{"formula": "silver titanium sulfide AgTi6S12", "sg": "No. 12", "xc": "r2SCAN meta-GGA", "Ag 4d PDOS per atom integrated over occupied states": 9.7, "centre of gravity of the occupied Ag 4d states with respect to the Fermi energy [eV]": -4.23, "Ti 3d PDOS per atom integrated over occupied states": 2.6, "S 3p PDOS per atom integrated over occupied states": 4.6, "centre of gravity of the occupied S 3p states with respect to the Fermi energy [eV]": -3.53}
{"formula": "C2H6ClN5O4", "sg": "P-1", "xc": "r²SCAN+rVV10", "average Bader volume of C [Å^3]": 4.5, "average Bader volume of H [Å^3]": 2.7, "average Bader volume of O [Å^3]": 16.2, "average Bader volume of N [Å^3]": 14.4, "average Bader volume of Cl [Å^3]": 5.3}
{"formula": "PdAuGa2", "sg": "C2/m", "xc": "r2SCAN meta-GGA", "ΔEf [eV per atom]": -0.37}
{"formula": "AlS", "sg": "Imm2", "xc": "r²SCAN shifted to the HSE06 gap", "n(0)": 2.29, "clamped-ion dielectric permittivity ε(∞)": 5.25, "589 nm refractive index": 2.43, "long-wavelength refractive-index anisotropy": 0.021, "birefringence at 589 nm": 0.038, "direct-transition absorption onset at α = 1 × 10⁴ cm⁻¹ [eV]": 3.07}
{"formula": "intermetallic BaPtGa4", "sg": "No. 63", "xc": "r2SCAN meta-GGA", "shortest Pt–Ga bond length [angstrom]": 2.47, "Ga–Ga nearest-neighbor distance [angstrom]": 2.67, "shortest Ba–Ga bond length [angstrom]": 3.18}
{"formula": "BaSe2", "sg": "Cm", "xc": "r²SCAN+rVV10", "mean Bader charge on barium atoms [e]": 1.44, "mean Bader charge on selenium atoms [e]": -0.72}
{"formula": "Ca2NiIr3Sb4", "sg": "P-4m2", "xc": "r2SCAN meta-GGA", "Ca-3d N(EF) per eV per Ca atom": 0.31, "Ni-3d N(EF) per eV per Ni atom": 0.80, "Ir-5d N(EF) per eV per Ir atom": 0.57, "Sb-5s N(EF) per eV per Sb atom": 0.027, "Sb-5p N(EF) per eV per Sb atom": 0.35}
{"formula": "lithium molybdenum oxide Li12Mo5O17", "sg": "No. 2", "xc": "r²SCAN+U", "Mo 4d PDOS per atom integrated over occupied states": 3.7, "DOS-weighted average of E − E_VBM over occupied Mo 4d states [eV]": -4.62, "O 2p PDOS per atom integrated over occupied states": 5.1, "DOS-weighted average of E − E_VBM over occupied O 2p states [eV]": -4.01}